Simulation summary

We ran r2SCAN ΔSCF on r2SCAN+rVV10 geometries on a Hf atom (bonded to 3 N and 5 C, and to O and F of the surface) of intact adsorbed HfCp(NMe2)3 on fluorinated (001) surface of monoclinic HfO2 with a bridging F coverage of 7.6 nm⁻² (surface coverage 0.95 nm⁻²) (remark: its lab check passed, but had no case like this; one of several forms of this termination; the surface is metastable, as it has a lower form; its calibration, in a metal, may not carry over; less sure for a transition metal in a compound) and found that its core-level Hf 4f7/2 binding energy (from the vacuum level of the adsorbate-free surface, calibrated to one measured line) is 22.05 eV.